| formula | system | theory | remark | ²⁷Al CQ [MHz] |
|---|---|---|---|---|
| wurtzite aluminum nitride | pair made of Al-site Y and Al-site Ti, charge -1, spin 1, about Cs symmetry, nucleus: Al with 4 N at 1.81 to 1.92 Å, 3.32 Å from the atom with the most spin, mean of 2 alike | PBEsol on HSE06 geometries | the sign means little, as η is near 1 | 5.74 |